First-principles data

Compound; Space group; Case; Functional; Remark; Result
NbSi2 (niobium silicide); P6_222, hexagonal; Ir impurity, rich limits set by the pure elements or spontaneous vacancies, ignoring other compounds; PBEsol on r²SCAN geometries; the same calculation in r2SCAN missed its lab check; "activation energy for Si-vacancy-mediated diffusion at equilibrium under Nb-rich conditions, referenced to the most stable site 2.22 eV; activation energy for Si-vacancy-mediated diffusion at equilibrium under Si-rich conditions, referenced to the most stable site 5.53 eV"
TiSi (titanium silicide); Pnma, orthorhombic; Li impurity, rich limits set by the pure elements or spontaneous vacancies, ignoring other compounds; DFT (r2SCAN); this method missed its lab check; "activation energy for Si-vacancy-mediated diffusion at equilibrium under Ti-rich conditions, referenced to the most stable site 3.71 eV; activation energy for Si-vacancy-mediated diffusion at equilibrium under Si-rich conditions, referenced to the most stable site 6.99 eV"